Calculated properties

According to a mean-field microkinetic model on r²SCAN+rVV10//rev-vdW-DF2 (worse than guessing on published processes), thermal ALD of Ir on Ir(111) from Ir(CH2CHCH2)(CO)3, then CH3OH (doses: 10 Pa for 2 s then 100 Pa for 10 s, with 5 s purges) (remark: this model missed its lab check; the model has no sink for the precursor's carbon, so any that stays limits growth; unlimited, CVD-like growth from an endless supply of gas, with solid C favoured) has a net growth per cycle (GPC) of Ir at 200 °C of 100 atoms/nm², a net growth per cycle (GPC) of Ir at 300 °C of 2.1 atoms/nm² and a net growth per cycle (GPC) of Ir at 400 °C of 210 atoms/nm².